First-principles data

Compound; System; Functional; Remark; Energy of the transition state relative to the neutral dangling bond alone, H2 in the gas and a hole at the valence edge of Ge [eV]
Ge DB backed by three Ge atoms near the Ge(001)/GeO2 interface; 1.5 Å into the Ge from interface 2, total charge +1, reaction: Ge-H + H in a bond of the channel → bare Ge + H2; DFT (r2SCAN); "one path at one site in one model; an end point may not be fully relaxed; more than one step, with one saddle converged; not checked against measurements"; 1.12